Hf₃Si in Pm3̄m, (111)-oriented surface, 12.2 Å thick film
functional: GAM
D(E) averaged from about 0.2 eV below to about 0.2 eV above EF: 1.057 states/eV per atom

Zn₂AuTi in F4̄3m
functional: r2SCAN+SOC
D(E) averaged from about 0.2 eV below to about 0.2 eV above EF: 0.454 states/eV per atom
mean magnitude of the group velocity on the Fermi surface: 4.305 10⁵ m/s

MnP-type PdSi in Pnma, (110)-oriented surface, 7.3 Å thick film
functional: HSE06 hybrid DFT
D(E) averaged from about 0.2 eV below to about 0.2 eV above EF: 0.216 states/eV per atom

body-centered tetragonal Ga, (110)-oriented surface, 10.0 Å thick film
functional: DFT (PBEsol)
remark: doubtful
D(E) averaged from about 0.2 eV below to about 0.2 eV above EF: 0.541 states/eV per atom

B19 RhMo, (001)-oriented surface, 4.8 Å thick film
functional: r2SCAN meta-GGA
D(E) averaged from about 0.2 eV below to about 0.2 eV above EF: 1.260 states/eV per atom

AlCoTi in P6₃/mmc, (101̄0)-oriented surface, 3.6 Å thick film
functional: r2SCAN meta-GGA
D(E) averaged from about 0.2 eV below to about 0.2 eV above EF: 1.025 states/eV per atom

NiIrSi₄ in R3̄m, (112̄0)-oriented surface, 5.9 Å thick film
functional: r2SCAN meta-GGA
D(E) averaged from about 0.2 eV below to about 0.2 eV above EF: 0.436 states/eV per atom

RuTi₃Zr₂N₆ in C2/m, (010)-oriented surface, 4.6 Å thick film
functional: SG4
D(E) averaged from about 0.2 eV below to about 0.2 eV above EF: 0.828 states/eV per atom

FeRhAl2 in P4/mmm, (110) surface, 8.2 Å film
functional: optB88-vdW
D(E) averaged from about 0.2 eV below to about 0.2 eV above EF: 0.636 states/eV per atom
spin polarization near the Fermi level: -32.99 %
max. atomic spin moment ms: 2.143 μ_B

Ru₂WTa₃, (101)-oriented slab, ~9 Å thick ({310} of the parent cubic lattice), outermost Ru replaced by Cu
functional: N12
D(E) averaged from about 0.2 eV below to about 0.2 eV above EF: 0.869 states/eV per atom

Ni₂YLa₂B₂N₃ in I4/mmm
functional: DFT-LDA
D(E) averaged from about 0.2 eV below to about 0.2 eV above EF: 0.450 states/eV per atom

CoNi4 in I4/m, (110) surface, 11.6 Å film
functional: r2SCAN+rVV10
D(E) averaged from about 0.2 eV below to about 0.2 eV above EF: 1.044 states/eV per atom
spin polarization near the Fermi level: -70.79 %
max. atomic spin moment ms: 2.053 μ_B

InV₂ in I4/mmm, (110)-oriented surface, 4.5 Å thick film
functional: DFT-LDA
D(E) averaged from about 0.2 eV below to about 0.2 eV above EF: 1.302 states/eV per atom

ZnAg₂La₆ in P3̄m1, (101̄0)-oriented surface, 14.1 Å thick film
functional: r2SCAN meta-GGA
remark: doubtful
D(E) averaged from about 0.2 eV below to about 0.2 eV above EF: 1.055 states/eV per atom

AlPtLaSi₂ in I4mm, (100)-oriented surface, 13.0 Å thick film
functional: DFT (PBEsol)
D(E) averaged from about 0.2 eV below to about 0.2 eV above EF: 0.319 states/eV per atom

Nb₃Ge₂ in P4/mbm, (100)-oriented surface, 13.6 Å thick film
functional: HSE06 hybrid DFT
D(E) averaged from about 0.2 eV below to about 0.2 eV above EF: 0.375 states/eV per atom

Ti7Sn4 in R-3m, (10-11) surface, 9.5 Å film
functional: DFT (PBEsol)
D(E) averaged from about 0.2 eV below to about 0.2 eV above EF: 1.079 states/eV per atom

Ti3Mo2Zn in P4/mmm, (101) surface, 6.0 Å film
functional: DFT (PBEsol)
remark: doubtful: the average over energy may be far from the value at the Fermi level itself, and can even change the other way
D(E) averaged from about 0.2 eV below to about 0.2 eV above EF: 1.133 states/eV per atom

ZnCuPdCa in R3m
functional: DFT (PBEsol)
D(E) averaged from about 0.2 eV below to about 0.2 eV above EF: 0.409 states/eV per atom
mean magnitude of the group velocity on the Fermi surface: 7.644 10⁵ m/s
shear modulus (VRH average): 27.60 GPa
Young's modulus E in the Hill approximation: 71.29 GPa
second-order elastic constant C11: 135.4 GPa
second-order elastic constant C12: 56.13 GPa

AgPt₂Mg₆ in P3̄m1
functional: OFR2
D(E) averaged from about 0.2 eV below to about 0.2 eV above EF: 0.355 states/eV per atom

NiCoFe₃, (112̄0)-oriented slab, thickness ~7 Å, Al replacing the outermost Fe atoms
functional: HSE06 hybrid DFT
D(E) averaged from about 0.2 eV below to about 0.2 eV above EF: 0.249 states/eV per atom
spin polarization near the Fermi level: -21.29 %
max. atomic spin moment ms: 3.093 μ_B

Zn₂Au₂LaMg in P3̄m1
functional: r2SCAN meta-GGA
D(E) averaged from about 0.2 eV below to about 0.2 eV above EF: 0.561 states/eV per atom

Pd₂BaP₄ in I4/mmm, (100)-oriented surface, 3.4 Å thick film
functional: r2SCAN meta-GGA
remark: doubtful
D(E) averaged from about 0.2 eV below to about 0.2 eV above EF: 0.325 states/eV per atom

Mg4La2PtAg in Amm2, (110) surface, 5.8 Å film
functional: r2SCAN meta-GGA
D(E) averaged from about 0.2 eV below to about 0.2 eV above EF: 0.764 states/eV per atom